w-ZnO with 2.08% S on the anion sublattice (fully relaxed Zn48O47S supercell) was studied in DFT-r2SCAN (remark: the same calculation in r2SCAN+rVV10 missed its lab check), where its high-frequency dielectric constant perpendicular to the c axis equals 4.38 and its εzz^∞ (z ∥ c) equals 4.45.